Simulation summary

Compound & Symmetry & System & Theory & Result \\
\hline
CoNiAl$_2$ & Pmma, #51 & under biaxial strain of +1% in the (010) plane & r²SCAN & first-shell Co bond distance (max.) 2.470 Å; lattice strain Δd/d$_0$ of the (010) planes -0.973 % \\
ilmenite NiTiO$_3$ & - & - & PBEsol+DMFT & largest local d moment surviving at long times in the paramagnet 1.834 Bohr magnetons; maximum short-time (τ = 0) d-shell moment 1.882 Bohr magnetons \\
NaAlZr$_2$O$_6$ & Pmm2, #25 & - & SevenNet-l3i5+D3(BJ) (machine-learned potential) & V/N 13.3 Å^3/atom \\
Pb3MnBi2O9 & P-3m1 & - & CHGNet 0.3.0 (machine-learned potential) & lowest optical phonon frequency at Γ (imaginary shown as negative) -228.2 cm-1 \\
Ti3MoAl2 & P4/mmm & at 6 GPa & r²SCAN & a-axis lattice constant 3.186 Å; cell parameter along the c axis 9.120 Å; crystal density 5.265 g/cm^3; mean nearest-neighbour distance 2.704 Å; minimum first-shell coordination distance d$_{min}$ of Mo 2.670 Å; first-shell Mo bond distance (max.) 3.186 Å \\
Ba$_2$IrPtO$_6$ & Fm$\bar{3}$m, #225 & - & MS0 & calculated energy band gap 0.00 eV \\
Zn$_2$Ta$_3$O$_8$ & C2/m, #12 & - & LDA & V/N 11.6 Å^3/atom \\
Y$_2$CoMnO$_6$ & R$\bar{3}$, #148 & - & PET-OMat-S (machine-learned potential) & V/N 11.0 Å^3/atom \\